monoclinic HfO$_{2}$ (space group P2$_{1}$/c), Ni$_{\mathrm{i}}$, net spin 0 μB at charge 0 and 1 μB at charge -1 | DFT (r2SCAN) (remark: one charge is never the lowest (negative U); one charge would lose its carrier to a band; from an extrapolated curve; such barriers missed their lab check, and real ones can be far lower) | classical barrier for electron capture at charge state 0 (configuration-coordinate diagram): 0.22 eV | Marcus barrier for electron capture in charge state 0: 0.24 eV
solution-phase reaction NH$_{2}$OH + Si(OH)$_{3}$(GeH$_{3}$) → Si(OH)$_{3}$(ONH$_{2}$) + GeH$_{4}$ (solvent: water), undissociated molecules at 1 mol/L in pure water, no explicit solvent | DLPNO-CCSD(T)/CBS//B3LYP-D4 plus ωB97M-V/SMD solvation (remark: checked against only a few measurements) | change in Gibbs energy on reaction at 25 °C: -95.8 kJ mol⁻¹
GaAl$_{3}$P$_{4}$ (space group P$\bar{4}$3m), W$_{\mathrm{Ga}}$, an ordered alloy | hybrid DFT (HSE06) | zero-phonon line energy E$_{ZPL}$ for capture of a hole by the defect with charge 0: 1.54 eV | E$_{rel}$ (h⁺ capture at q = 0): 0.12 eV | photoluminescence peak energy for radiative recombination of a valence-band hole with the defect in charge state 0: 1.43 eV | FWHM at room temperature of the luminescence from hole capture by a centre of charge 0: 0.18 eV
dissociation of CH$_{3}$CH$_{2}$CHC* into CH$_{3}$CHCHC* and H* on the Si-terminated HfSi(210) surface (lattice parameters b < c < a) | RPBE//rev-vdW-DF2 (remark: not checked against measurements) | Δ$_{r}$E for separately adsorbed species: 0.13 eV
corundum (Al$_{2}$O$_{3}$), F$_{\mathrm{O}}$–Ga$_{\mathrm{Al}}$ complex, in its lowest form at each charge | hybrid DFT (HSE06) (remark: not checked against measurements) | P$_{min}$ (q = -1, E$_{F}$ at VBM), lowest principal value of the elastic dipole tensor P$_{ij}$ (P > 0 for expansion): 12.8 eV | intermediate principal value of the elastic dipole tensor (positive = expansive) for charge state -1, Fermi level at the VBM: 27.5 eV | most positive principal value of the elastic dipole tensor for charge state -1, Fermi level pinned at the VBM (positive for an expansive defect): 30.0 eV
Ir diffusion along the Σ5 (310)[001] symmetric tilt grain boundary in fcc Rh | DFT-PBEsol (remark: the same calculation in r2SCAN missed its lab check; may depend on the cell's width) | E$_{m}$^[1$\bar{3}$0] (Ir interstitial/interstitialcy): 0.48 eV
gas-phase ligand exchange Rh(acac)(cod) + Al(CH3)2Cl → Rh(cod)Cl + Al(acac)(CH3)2, acac: acetylacetonate, cod: 1,5-cyclooctadiene | r²SCAN-D4//ωB97X-D3(BJ) (remark: not checked against measurements) | ΔH$_{TS}$ (298 K, singlet, step 1 of 2, vs. separated reactants): -39.3 kJ mol⁻¹
4H-SiC, Re$_{\mathrm{Si}}$, 4H polytype, hexagonal (h) Si site, charge +1, 2 unpaired electrons | DFT (r2SCAN) | off-centre shift of rhenium relative to the lattice site: 0.00 Å
pristine AlN(10$\bar{1}$0), C atom (bonded to 3 C) of adsorbed Pt(MeCp)Me3 (with a ligand detached from its metal), coverage 1.08 per nm² | PBEsol ΔSCF on r²SCAN+rVV10 geometries (remark: not checked against measurements; partly dissociated, with a bond stretched by over 18%) | core-level C 1s binding-energy shift (relative to C bonded to 3 C and Pt in gaseous Pt(MeCp)Me3): -1.10 eV
vacancy on the Si site near the interface of SiO$_{2}$ on the polar faces of 4H-polytype SiC, model 3, 5.8 Å into the 4H-SiC from interface 1, the Si face, (0001), of 4H-SiC against SiO2, at a site bonded to 4 C | TASK (remark: one site in one model; the same calculation in HSE06 missed its lab check) | thermodynamic transition level ε(-1/-2) relative to the 4H-SiC valence band maximum: 2.09 eV | thermodynamic transition level ε(-2/-3) relative to the 4H-SiC valence band maximum: 2.57 eV
rearranged amorphous SiO$_{2}$ with F, one impact of a neutral 25 eV Xe atom, incident along the normal, on a line that passes 0.56 Å from F 1.4 Å below the top and 0.92 Å from Si 2.3 Å below the top, slab at 0 K | r²SCAN molecular dynamics (remark: the total energy wasn't well conserved; the slab is thin for this impact; one trajectory, not a mean; a learned potential made the glass) | final kinetic energy of the remaining atoms after 669 fs: 2.21 eV | potential energy change at the end of the simulation (669 fs): 4.80 eV | energy dissipated by the damping representing the surrounding solid by the end of the 669 fs run: 17.01 eV
amorphous InGaZnO$_{4}$ with 6.9 OH/nm², band of the bend of OH bonded to Ga and In (the higher in wavenumber of 2 such; one mode per cell) at the reacting site after the step O-H* + O-Si(SiCl3)Cl2* → (O)2Si(SiCl3)Cl* + HCl (earlier: Si2Cl6 binds at O-H and loses Cl as HCl; SiCl3 = trichlorosilyl), 1.2 nm² cell | r²SCAN+rVV10 (remark: not checked against measurements; one small patch, and a learned potential made the glass; the product may have lower forms) | I$_{IR}$ per cell (E ⊥ surface): 0.6 km/mol
rhombohedral LaAlO$_{3}$ (space group R$\bar{3}$c), Re$_{\mathrm{Al}}$, with the pure elements as reservoirs | rev-vdW-DF2 with HSE06 band edges (remark: not checked against measurements) | energy of defect formation with the Fermi level at the gap centre: 5.97 eV | favoured charge state with the Fermi energy at the middle of the band gap: 1 e
V_O in a-Ga-Zn-O (Ga:Zn = 1:1), mean over 6 sites with 1 Ga + 2 Zn around the O site | hybrid DFT (HSE06) (remark: a learned potential made the glass; not checked against measurements; the RPA puts such levels lower in energy) | E$_{CBM}$ - E(0/2+): 0.27 eV | depth of the ε(+2/0) transition level below the CBM, after any downhill hop at each charge: 0.26 eV
pristine InP(110) surface, reaction ZnEt2 → ZnEt* + Et* (dissociative adsorption), 1.47 nm² cell | r²SCAN+rVV10 | product-state bond length of the newly formed Zn–P bond: 2.22 Å | product-state bond length of the newly formed C–In bond: 2.19 Å
p(2×2)-O/Ir(111) (0.25 ML, fcc hollow), Si atom (in Br2Si; bonded to 2 Br, and to O and Ir of the surface) of reacted SiBr4 (split into Br2Si (on Ir and O) and 2 × Br (on Ir)), coverage 0.98 per nm² | PBEsol ΔSCF on r²SCAN+rVV10 geometries (remark: its lab check passed, but had no case like this; other products may be lower) | Si 2p3/2 core-level binding energy relative to E$_{F}$ (calibrated against one experimental peak): 100.61 eV
one Mn adatom at the triangular-microfaceted B step of the Pt(111) surface | DFT-PBEsol | step-foot site energy referenced to the terrace: -0.772 eV
amorphous InGaZnO_x (In/Ga/Zn molar ratio 1/3/6), O atom (neighbours Ga at 1.90 Å (which has 4 O), Zn at 2.02 Å (4 O), In at 2.10 Å (5 O), Zn at 2.41 Å (5 O); 2.47 Å from the defect) at an O vacancy (charge 0; the missing O was bonded to 1 In, 1 Ga and 2 Zn; nearest metals Zn at 1.6 Å, Zn at 1.7 Å, In at 2.2 Å, Ga at 2.4 Å and Zn at 2.8 Å), 1 eV broadening, energy scale calibrated to ZnO's measured peak | r²SCAN with a full core hole (remark: such values missed their lab check; a learned potential made the glass) | leading-edge position of the O K-edge XAS at σ$_{abs}$ = 0.25 Mb: 531.46 eV | center of mass of the O K-edge XAS spectrum between 528 and 548 eV: 538.52 eV | oxygen K-edge absorption peak energy (1st of 2 peaks): 533.8 eV | photon energy of O K-edge absorption peak 2 of 2: 539.9 eV
non-crystalline Ga-Zn oxide of metal composition Ga:Zn = 2:1, Zn atom (bonded to 4 O; 3.22 Å from the defect) at interstitial H (charge -1; as a hydroxyl; nearest metals Ga at 2.5 Å, Ga at 2.5 Å, Ga at 2.6 Å, Ga at 3.0 Å and Ga at 3.1 Å) | LAK on r²SCAN geometries (remark: such values missed their lab check; a learned potential made the glass; metals trap two of the electrons; includes a lasting rearrangement of the glass) | C_Q(⁶⁷Zn): -27.8 MHz
cubic diamond (C), Ag$_{\mathrm{C}}$, charge +2, spin 1/2, about C3v symmetry, nucleus: C with 3 C at 1.47 to 1.50 Å and 1 Ag at 1.90 Å, 3.16 Å from the atom with the most spin, mean of 3 alike | hybrid DFT (HSE06) | principal ¹³C hyperfine coupling constant of smallest magnitude: -0.73 MHz | ¹³C hyperfine principal value A$_{2}$ (intermediate in magnitude): -0.95 MHz | ¹³C hyperfine tensor eigenvalue with the largest absolute value: 12.6 MHz | core contribution to A$_{iso}$(¹³C): -4.66 MHz
free-standing wz-ZnO(0001) (bulk space group P6_3mc, thickness of 7 cation layers), 2×2 cell, with 2 × (OH⁻ added on the positive face and H⁺ added on the negative face) per 36 Å² cell | r²SCAN+rVV10 (remark: not checked against measurements; sensitive to the arrangement of H) | vacuum level on the side the polarization points toward minus that on the opposite side: -0.42 eV
non-crystalline Ga-Zn oxide of metal composition Ga:Zn = 1:5, Zn atom (neighbours O at 1.83, 1.88 and 1.90 Å; nearest metal Zn at 2.90 Å; 2.32 Å from the defect) at an O vacancy (charge +2; the missing O was bonded to 4 Zn; nearest metals Zn at 1.9 Å, Zn at 2.0 Å, Zn at 2.3 Å, Zn at 2.4 Å and Ga at 2.9 Å) | r²SCAN ΔSCF (remark: not checked against measurements; a learned potential made the glass; without the cell's charged background, about 0.2 eV higher per unit of positive charge) | Zn 2p chemical shift in binding energy, referenced to the average of all Zn sites in the defect-free film: 0.86 eV
Ga$_{3}$AlP$_{4}$ (space group P$\bar{4}$3m), Pd$_{\mathrm{Al}}$, an ordered alloy, with the pure elements as reservoirs | hybrid DFT (HSE06) (remark: a hybrid suits this metal reservoir poorly; not checked against measurements) | energy of defect formation with the Fermi level at the gap centre: 2.33 eV | favoured charge state with the Fermi energy at the middle of the band gap: -1 e | formation energy at the VBM for charge state +1: 2.18 eV | formation energy at the VBM for charge state 0: 2.62 eV | formation energy at the VBM for charge state -1: 3.48 eV | formation energy at the VBM for charge state -2: 5.09 eV
GaN (space group P6$_{3}$mc), cadmium on the gallium sublattice at a threading mixed dislocation with b = 1/3⟨11-23⟩, Burgers vector 1/3⟨11-23⟩, line along [0001], glide plane (1-100), lowest core structure found, one defect per 10.4 Å of line | DFT (r2SCAN) | shortest bond length of Cd at the dislocation core in the -1 charge state: 2.28 Å | Loewdin partial charge of the cadmium atom at the dislocation core, for overall defect charge -1: 1.50 e | distance from the dislocation core center to the most stable site, q = -1: 3.7 Å | excess Voronoi volume of its most stable site in the clean dislocation core, for charge state -1: 16.0 %